Calculated properties

RPBE//rev-vdW-DF2 run on CHCHCHCCHCH* → CHCHCCHCHC* + H* on Rh(100) (remark: not checked against measurements) finished: reaction energy relative to isolated adsorbed species, without coadsorbate interactions = -0.09 eV
r2SCAN+rVV10 run on β-Si3N4(0001) surface with 6.0 NH2 and 6.0 NH groups per nm², etch step (*N)2SiF2 + HCl(g) → (*N)SiClF2 + *NH (HCl breaking the Si-N back bond; once the site has reacted with 1 HF; the site also has a dative bond to *NH2), 1.50 nm² cell (remark: not checked against measurements) finished: reaction energy referenced to the separated reactants = 0.11 eV
r2SCAN+rVV10 run on Si0.5Ge0.5(100)-(2×1), with one Cl on each dimer atom, etch step (*GeCl)(*Si)2SiCl + H(g) → Si-H-Si, with the radical bridging the two atoms whose bond has parted (H• breaking the Si-Si back bond), at a site where one Si atom starts bonded to Cl at 2.05, Si at 2.35, Si at 2.36, Ge at 2.47 Å, 1.22 nm² cell (remark: not checked against measurements; one random arrangement of the alloy; the product isn't quite the equation's) finished: minimum ΔE_rxn over the sites sampled (separated reactants → product) = -0.97 eV
r2SCAN+rVV10//rev-vdW-DF2 run on the reaction Ru(cyclo[CCHCHCHCH])* → Ru* + cyclo[CCHCHCHCH]* on Ru/Si-terminated CsCl-type RuSi(110) precovered with 14.4 Si per nm², 0.97 nm² cell (remark: this method puts whole depositions too far uphill; the surface itself rearranges; the layer rearranges into a higher form than its reference, and a lower one may exist; an adsorbed state may be short-lived) finished: reaction energy relative to isolated adsorbed species, without coadsorbate interactions = 0.22 eV
RPBE//rev-vdW-DF2 run on CoH(PF3)(a) → CoH(a) + PF3(a), CoSi2(110), Co/Si termination (remark: this method puts whole depositions too far uphill) finished: reaction energy relative to isolated adsorbed species, without coadsorbate interactions = -0.79 eV
optB88-vdW//rev-vdW-DF2 run on HCOOH(a) → COOH(a) + H(a) on Ru(0001) precovered with 1.3 2,3-dimethylbutadiene/nm², 1.59 nm² cell, dmbd: 2,3-dimethylbutadiene (remark: not checked against measurements) finished: reaction energy relative to isolated adsorbed species, without coadsorbate interactions = -0.84 eV
r2SCAN+rVV10//rev-vdW-DF2 run on the reaction Al(Me-amd)(CH3)2* → Al(CH3)2* + Me-amd* on Al/Cu-terminated θ-CuAl2(101), Me-amd: N,N'-dimethylacetamidinate (remark: this method puts whole depositions too far uphill) finished: reaction energy relative to isolated adsorbed species, without coadsorbate interactions = 0.26 eV
rev-vdW-DF2//r2SCAN+rVV10 run on bare InAs(110), etch step (*As)2(*AsF)InF → the surface without it + InF(g) (InF leaving; once the site has reacted with 1 F2), 1.57 nm² cell (remark: not checked against measurements; it's only for a move to another site) finished: ΔE_rxn (to adsorbed products) = 0.30 eV
r2SCAN+rVV10//rev-vdW-DF2 run on HF dissociation (HF* → F* + H*) on RuAl(100), Al terminated, at a F precoverage of 14.9 per nm², 1.07 nm² cell (remark: not checked against measurements; the surface itself rearranges; the layer rearranges into a higher form than its reference, and a lower one may exist) finished: reaction energy relative to isolated adsorbed species, without coadsorbate interactions = -1.20 eV
HSE06-D3(BJ)//r2SCAN+rVV10 run on otherwise H-passivated Ge(110) surface, reaction Cl* + H* → HCl(g) (recombinative desorption) at two top atoms that face each other across a trough (Ge-Cl and Sn-H), 1.36 nm² cell (remark: not checked against measurements) finished: reaction energy to the separated products = 2.15 eV
HSE06-D3(BJ)//r2SCAN+rVV10 run on otherwise adsorbate-free Ge(001)-(2×1), reaction C3H7* → H* + C3H6(g) (β-hydride elimination; the group's β H atom goes to a surface Ge atom that is two bonds from its site) at the two atoms of one dimer (Ge-C3H7 and Ge-H), 2.56 nm² cell (remark: not checked against measurements) finished: reaction energy to the separated products = 2.03 eV, reaction energy with products still adsorbed = 1.19 eV, energy cost of desorbing the gaseous product from the surface = 0.84 eV
rev-vdW-DF2 run on SiHCl2* dissociation to SiHCl* and Cl* on C54-phase TiSi2(131) with mixed Si/Ti termination (indexed with a < b < c) (remark: not checked against measurements) finished: reaction energy relative to isolated adsorbed species, without coadsorbate interactions = -0.87 eV
rev-vdW-DF2//r2SCAN+rVV10 run on otherwise clean GaSb(110), reaction AsHC(CH3)3* → AsH* + H* + CH2C(CH3)2(g) (β-hydride elimination; the group's β H atom goes to a surface Sb atom that is three or more bonds from its site) at two bonded surface atoms (Ga-AsHC(CH3)3 and Sb-H), 1.58 nm² cell (remark: not checked against measurements) finished: reaction energy to the separated products = 2.13 eV
optB88-vdW//rev-vdW-DF2 run on the reaction HI* → H* + I* on Al/Ni-terminated NiAl(110) precovered with 7.5 I per nm², 0.94 nm² cell (remark: not checked against measurements; the layer rearranges into a higher form than its reference, and a lower one may exist) finished: reaction energy relative to isolated adsorbed species, without coadsorbate interactions = -0.21 eV
rev-vdW-DF2//r2SCAN+rVV10 run on clean (2×2)-reconstructed GaAs(111)A surface, reaction GaCl3(g) → GaCl2* + Cl* (dissociative adsorption; GaCl2 goes to the As atom and Cl to the Ga atom) at two bonded surface atoms (bare Ga and bare As), 1.66 nm² cell (remark: not checked against measurements; other bonds change too) finished: energy of reaction, from isolated reactants to product = -1.98 eV
r2SCAN+rVV10//rev-vdW-DF2 run on reaction Al(N(CH3)2)2* → Al(N(CH3)2)* + N(CH3)2* on Al/Rh-terminated RhAl(110) precovered with 11.9 Al per nm², 1.01 nm² cell (remark: this method puts whole depositions too far uphill) finished: reaction energy relative to isolated adsorbed species, without coadsorbate interactions = -0.41 eV
RPBE//rev-vdW-DF2 run on bond scission of adsorbed Al(CH2CHCH2)(C2H5) that gives Al(CH2CHCH2)* and C2H5* on the Al-terminated (10-11) surface of Ni2Al3 (remark: this method puts whole depositions too far uphill) finished: reaction energy relative to isolated adsorbed species, without coadsorbate interactions = -0.17 eV
r2SCAN+rVV10//rev-vdW-DF2 run on reaction Zr(N(CH3)2)4* → Zr(N(CH3)2)3* + N(CH3)2* on Al-terminated D023-ZrAl3(110) (remark: this method puts whole depositions too far uphill) finished: reaction energy relative to isolated adsorbed species, without coadsorbate interactions = -1.20 eV
rev-vdW-DF2 run on CH3CCHC(CH3)O* dissociating to CH3C(O)CHCCH2* + H* on Al/Cu-terminated η2-CuAl(001) (b < c < a) (remark: not checked against measurements) finished: reaction energy relative to isolated adsorbed species, without coadsorbate interactions = 0.12 eV
optB88-vdW//rev-vdW-DF2 run on the reaction CNC(CH3)NC* → CNC(CH2)NC* + H* on Ni(111) (remark: not checked against measurements) finished: reaction energy relative to isolated adsorbed species, without coadsorbate interactions = 0.65 eV
RPBE//rev-vdW-DF2 run on the reaction SiCl4* → SiCl3* + Cl* on Si-terminated IrSi(011) (axes b < a < c) precovered with 10.2 P per nm², 1.57 nm² cell (remark: not checked against measurements; the surface itself rearranges; the layer rearranges into a higher form than its reference, and a lower one may exist; an adsorbed state may be short-lived) finished: reaction energy relative to isolated adsorbed species, without coadsorbate interactions = 0.62 eV
HSE06-D3(BJ)//r2SCAN+rVV10 run on hydroxylated α-Al2O3(1-102) slab with a terminal OH density of 4.1 nm⁻² and a bridging OH density of 4.1 nm⁻², etch step *Al + *OH + HI(g) → *Al-I + H2O(g) (HI turning OH into H2O), 1.22 nm² cell (remark: not checked against measurements) finished: net energy change from isolated reactants to isolated products = -0.25 eV, reaction energy E_rxn (separated reactants to separated products, best of the sites sampled) = -0.55 eV, E(adsorbed products) − E(separated reactants) = -1.68 eV
rev-vdW-DF2 run on bond scission in adsorbed CH3C(CH2)NC(CH2)NCH(CH2)CH2 yielding CH2CH(CH2)NC(CH2)NC(CH2)CH2* + H* on the Ni/Si termination of NiSi(010) (Miller indices for b < a < c) (remark: not checked against measurements) finished: reaction energy relative to isolated adsorbed species, without coadsorbate interactions = -0.16 eV
rev-vdW-DF2 run on reaction Mo((CH3)3CN)(N(CH3)2)2* → Mo(N(CH3)2)2* + (CH3)3CN* on Si-terminated Mo5Si3(110) (remark: this method puts whole depositions too far uphill) finished: reaction energy relative to isolated adsorbed species, without coadsorbate interactions = -0.90 eV
r2SCAN+rVV10//rev-vdW-DF2 run on the reaction HCOOH* → COOH* + H* on Ir(100) (remark: not checked against measurements) finished: reaction energy relative to isolated adsorbed species, without coadsorbate interactions = -1.14 eV
optB88-vdW//rev-vdW-DF2 run on reaction Si3H8* → SiH3SiHSiH3* + H* on Ni-terminated δ-Ni2Si(100) (axes b < a < c) precovered with 13.4 Si per nm², 1.05 nm² cell (remark: not checked against measurements; the surface itself rearranges) finished: reaction energy relative to isolated adsorbed species, without coadsorbate interactions = -1.30 eV
r2SCAN+rVV10//rev-vdW-DF2 run on surface reaction SiBr* + H* → HBr* + Si* on the W(110) surface (remark: not checked against measurements) finished: reaction energy relative to isolated adsorbed species, without coadsorbate interactions = 1.83 eV
rev-vdW-DF2 run on surface reaction SiH3Cl_ad → SiH2Cl_ad + H_ad on Si-terminated MoSi2(112) (tetragonal phase) in the presence of 5.6 coadsorbed I per nm², 1.24 nm² cell (remark: not checked against measurements; the surface itself rearranges; the layer rearranges into a higher form than its reference, and a lower one may exist; an adsorbed state may be short-lived; the search may have missed a lower arrangement of the layer) finished: reaction energy relative to isolated adsorbed species, without coadsorbate interactions = 0.06 eV
PBE0-D3(BJ) on r2SCAN+rVV10 geometries run on amorphous SiO2 (OH/Si = 1/6, modeled as Si36O75H6), reaction Si-O + CH3OH → Si-OCH3 + H-O of one molecule with one Si-O bond, at one 1.63 Å bond picked for a low transition state, with the attacked Si bonded to 4 O, and the leaving O to 2 Si at an angle of 138° to the bond (remark: the same calculation in r2SCAN+rVV10 missed its lab check on reaction energies; the glass is a bond-switching model) finished: ΔrE relative to the infinitely separated molecule and glass, negative if exoergic = -0.38 eV
r2SCAN+rVV10 run on amorphous Ta2O5 with 4.7 OH per nm², etch step *Ta + *OH + HF(g) → *Ta-F + H2O(g) (HF turning OH into H2O), at a site with one Ta that starts bonded to O at 1.90, O at 1.90, O at 1.90, O at 2.04, O at 2.09 and O at 2.10 Å, 1.27 nm² cell (remark: not checked against measurements; one patch of a glass that a learned potential made; the surface is metastable, as it has a lower form) finished: net energy change from isolated reactants to isolated products = 0.41 eV, reaction energy E_rxn (separated reactants to separated products, best of the sites sampled) = -0.57 eV, E(adsorbed products) − E(separated reactants) = -0.91 eV
r2SCAN on r2SCAN+rVV10 geometries run on amorphous SiBCN with 8% H (modelled as Si28B24N54C8H10), reaction B-C + CH3OH → B-OCH3 + H-C of one molecule with one B-C bond, at one 1.6 Å bond picked as typical, with the attacked B bonded to 2 N and 1 C, and the leaving C to 4 B at angles of 108°, 118° and 119° to the bond (remark: the same calculation in r2SCAN+rVV10 missed its lab check on reaction energies; the glass is a bond-switching model; this glass's gap and easiest reactions may be those of defects) finished: ΔrE relative to the infinitely separated molecule and glass, negative if exoergic = 1.10 eV
r2SCAN+rVV10 run on GaN(0001) with F:Ga(top) = 3:4, ligand transfer F* + TiCl4 → Cl* + TiFCl3, which hands Cl to a top Ga atom (originally bonded to 3 N and 3 F), 1.40 nm² cell (remark: not checked against measurements; other bonds change too; the polar slab has an unscreened field) finished: ΔE_rxn from the most strongly bound state found to the separated products = 2.77 eV